Calculated properties

Crystal & Symmetry & System & Method & Remark & Result \\
\hline
cubic Mo & Im-3m, cubic & atomic phosphorus adsorbed on the (110) surface, surface: vicinal (5 4 -1) (no reconstruction), step-edge direction: [1-11], terrace width: 11.5 Å, coverage: 1 P per 8.1 Å of step & RPBE on rescaled PBEsol geometries & the same calculation in r2SCAN+rVV10 missed its lab check & step-edge binding energy Eb (most favourable terrace site to most favourable step site, positive for attraction to the step) 0.25 eV; change in step line energy upon P segregation from the terrace to the step edge -30 meV/Å; base-10 logarithm of the occupation of the most favourable step site relative to the most favourable terrace site (dilute Boltzmann approximation, 25 °C) 4.2; base-10 logarithm of the occupation of the most favourable step site relative to the most favourable terrace site (dilute Boltzmann approximation, 200 °C) 2.6; base-10 logarithm of the occupation of the most favourable step site relative to the most favourable terrace site (dilute Boltzmann approximation, 400 °C) 1.8 \\
rhombohedral YOF & R-3m, rhombohedral & substitutional selenium impurity at the oxygen site & r2SCAN with HSE06 band edges & a charge may not be stable; the carriers may be the host's own; the host's gap may be too narrow; the carriers probably lie mostly on the host's atoms & triple acceptor level (2-/3-) above Ev 6.40 eV; triple acceptor level (2-/3-) below Ec 0.24 eV; transition level (3-/4-) above Ev 6.56 eV; transition level (3-/4-) below Ec 0.08 eV \\
gas-phase abstraction from the aluminum complex Al(N(CH3)2)3 by F, yielding Al(CH3NCH2)(N(CH3)2)2 and HF & - & - & ωB97X-D3(BJ) & - & reaction entropy ΔSr (298 K, 1 bar) 37.6 J/(mol K); zero-point vibrational energy contribution to the heat of reaction -12.2 kJ mol⁻¹ \\
vacant N site near the interface of Si3N4 on both polar faces of Al0.25Ga0.75N & - & depth 3.9 Å in Al0.25Ga0.75N from interface 1 between metal-polar (0001) Al0.25Ga0.75N and Si3N4 & HSE06 hybrid DFT & one site in one model; a metastable level; this method missed its lab check & ε(+3/+2) − E_VBM, Al0.25Ga0.75N 0.69 eV; ε(+2/+1) − E_VBM, Al0.25Ga0.75N 0.59 eV \\